First-principles data

With GGA-PBEsol, we obtain for Ni (Fm-3m) an elastic Debye temperature of 518.8 K. Measurements on it find a Debye temperature of 375 K (fcc, mean value).